| formula | symmetry | case | functional | quadrupole coupling eQVzz/h of ¹⁷O [MHz] | net spin on the atom (in its Voronoi cell) [electrons] |
|---|---|---|---|---|---|
| α-Al2O3 | - | Mg–Ga complex (Mg_Al–Ga_Al), charge +1, spin 1, about C1 symmetry, nucleus: O with 3 Al at 1.88 to 2.06 Å and 1 Mg at 2.34 Å, with the most spin | r2SCAN on HSE06 geometries | -9.69 | 0.603 |
| monoclinic HfO2 | P21/c | Os on Hf's site, charge +2, spin 1, about C1 symmetry, nucleus: O with 1 Os at 2.09 Å, 3 Hf at 2.22 to 2.30 Å and 2 O at 2.38 to 2.39 Å, 2.09 Å from the atom with the most spin | r2SCAN on HSE06 geometries | -6.24 | 0.013 |